Simulation summary

formula  case  method  density of states within about 0.4 eV of the Fermi level [states/eV per atom]
auricupride (AuCu₃)  Hf atom occupying an Au lattice site, 1/8 substitution  DFT (PBEsol)  0.339